Computed values

compound  symmetry  case  theory  remark  result
Mg2SeTe  Cm  -  DD-r2SCANH  -  calculated widest gap near the Fermi level 3.834 eV; calculated gap between filled and empty levels 3.834 eV
Cu4AuPd2  Cmcm  -  DFT-r2SCAN  -  mean distance from Pd to its 13 nearest neighbours 2.758 Å
GaIrGe2  Cmcm  (110) slab, film thickness 10.7 Å  WC  -  work function 4.5 eV
WNb3SeTe7  Cm  neutral interstitial tellurium, cell size N_atoms = 36  TM  -  density of states within about 0.4 eV of the Fermi level 0.601 states/eV per atom
KCuO2  Cmcm  (100) surface, 11.2 Å film  GAM  -  ionization potential 3.7 eV
Zr2AuAl2  P4/mbm  (100) surface, 19.7 Å film  DFT-HSE06  -  density of states within about 0.2 eV of the Fermi level 0.286 states/eV per atom
B2 AlY  -  -  SevenNet-0 (machine-learned potential)  -  shear modulus (Hill average) 18.95 GPa; Young's modulus (Hill average) 51.47 GPa; elastic constant C11 69.02 GPa; elastic constant C12 56.25 GPa; elastic constant C44 37.68 GPa; Poisson's ratio (Hill average) 0.358
TaHfSe3Te  P3m1  substitutional antimony impurity at the tellurium site, substituted fraction x = 1/4  r2SCAN+rVV10+SOC  -  density of states within about 0.4 eV of the Fermi level 0.353 states/eV per atom
L10 IrNb  -  substitutional bismuth impurity at the niobium site, substituted fraction x = 1/16  r2SCAN+rVV10  -  substitution energy 2.2 eV
Au2Y2Si3  P21/m  -  r2SCAN+SOC  -  density of states within about 0.4 eV of the Fermi level 0.269 states/eV per atom
Ag2TeS  Pc  neutral vacant silver site (next to 3 Ag, 1 S and 2 Te), vs. pure elements, 32 atoms/cell  r2SCAN+SOC  doubtful: it includes the strain energy of another functional's geometry  defect formation energy 0.5 eV
CaIn2Ge2  P-3m1  (11-20) surface, 8.9 Å film  DFT-PBEsol  -  surface energy 0.7 J/m²
TaNbMo2  Cmm2  (100) surface, 9.5 Å film  DFT-HSE06  -  work function 3.6 eV
Ta3Sn  Pm-3n  -  r2SCAN+rVV10  -  density of states within about 0.4 eV of the Fermi level 0.940 states/eV per atom
Sc2SrTe4  P21/m  substitutional yttrium impurity at the strontium site, substituted fraction x = 1/4  DFT-r2SCAN  -  substitution energy 0.6 eV
IrTa  -  (101) thin film, ~11 Å slab cut parallel to {210} of the cubic parent structure, with Rh occupying the outermost Ir sites  DFT-PBEsol  -  mean distance to the nearest neighbour 2.690 Å; height between the outermost atoms 9.324 Å; distance from a replaced site to the nearest atom of the rest of the film 2.644 Å
Ta8Sn  I4/mmm  (110) surface, 13.9 Å film  DFT-r2SCAN  -  work function 4.9 eV
BaMg4In8  C2/m  -  MS1  -  density of states within about 0.4 eV of the Fermi level 0.388 states/eV per atom
Mg15Sc  P-6m2  neutral H interstitial, 48-atom cell  DFT-PBEsol  -  density of states within about 0.4 eV of the Fermi level 0.484 states/eV per atom
HfCu2BaSe4  I222  -  HISS  -  calculated band gap 2.5 eV
Ti3Sn2N5  C2/m  (100) surface, 15.0 Å film  DFT-PBEsol  -  surface energy -0.7 J/m²
ZnIr7  Fm-3m  neutral vacant iridium site (next to 10 Ir and 2 Zn), cell size N_atoms = 32  DFT-r2SCAN  -  density of states within about 0.4 eV of the Fermi level 0.786 states/eV per atom
NbMoSe4  C2/m  -  rev-vdW-DF2  -  energy of formation -0.8 eV per atom
CdPb3SSe3  P1  neutral selenium-on-sulfur antisite defect, cell size N_atoms = 32  DD-RSH-CAM  -  calculated widest gap near the Fermi level 1.201 eV; calculated gap between filled and empty levels 1.201 eV
Bi5AsSb2Se4Te8  Pm  -  r2SCAN+D3(BJ)  -  hole mass (harmonic mean over directions) 0.274 m_e
ZnCo4  I4/m  (110) slab, film thickness 11.8 Å  DFT-PBEsol  -  density of states within about 0.2 eV of the Fermi level 1.204 states/eV per atom; spin polarisation near the Fermi level -71.27 %; largest spin moment on one atom 1.855 μB
SnKFI2  P21/m  -  r2SCAN+D3(BJ)  -  volume 32 Å³ per atom
MoWS3Se  Pmc21  ultrathin sheet, N = 3 layers  HSE06+D3  doubtful  ionization potential 6.1 eV
CaKBrI2  P21/m  (100) slab, film thickness 17.5 Å  DFT-PBEsol  -  electron affinity 2.6 eV
ReMo3S4Se4  Imm2  -  v2-sregTM  -  density of states within about 0.4 eV of the Fermi level 0.240 states/eV per atom
Ti2Ba3O6  I4/mmm  -  r2SCAN+SOC  -  density of states within about 0.4 eV of the Fermi level 0.405 states/eV per atom
LaPd8In2  P-1  Au substituting for Pd (site 4 of 4), 1 in 24  DFT-r2SCAN  -  substitution energy 0.1 eV